{"formula": "wurtzite aluminum nitride", "sg": "No. 186", "case": "C dopant on a N site neighboring a C dopant on a N site, charge +1, spin 1/2, about Cs symmetry, nucleus: Al with 2 N at 1.82 Å and 2 C at 1.87 to 1.97 Å, 1.87 Å from the atom with the most spin", "xc": "DD-PBE0 on HSE06 geometries", "remark": "this charge is never the stable one; the isotropic part lacks core polarization", "²⁷Al isotropic hyperfine coupling constant [MHz]": -13.1, "²⁷Al anisotropic hyperfine constant b (A∥ = a + 2b) [MHz]": -0.87}
{"formula": "alpha-Al2O3", "sg": "R-3c", "case": "Ga on Al's site next to Zn on Al's site, charge 0, spin 1/2, about C1 symmetry, nucleus: Al with 6 O at 1.85 to 1.96 Å, 1.92 Å from the atom with the most spin", "xc": "r2SCAN on HSE06 geometries", "remark": "HSE06, which gave the structure, may spread the hole too far; the isotropic part lacks core polarization", "²⁷Al isotropic hyperfine coupling constant [MHz]": -12.0, "²⁷Al anisotropic hyperfine constant b (A∥ = a + 2b) [MHz]": 0.52}